First-principles data

Crystal & Symmetry & Theory & Result \\
\hline
Li$_{2}$BaPbF$_{6}$ & No. 225 & HSE06 & theoretical direct band gap 6.64 eV; bandgap calculated with spin–orbit coupling (SOC) 5.79 eV; density ρ 6.40 g/cm³; signed distance to the hull of all other phases (positive above) 40 meV/atom \\
Hg7O6F2 & P-1 & r2SCAN+D4 & average volume per atom 17.0 Å³/atom \\
TaPd2 & Immm & r²SCAN & shear modulus G 78 GPa; modulus of elasticity in tension 210 GPa \\
BeSnF$_{4}$ & No. 11 & HSE06 & theoretical direct band gap 5.83 eV \\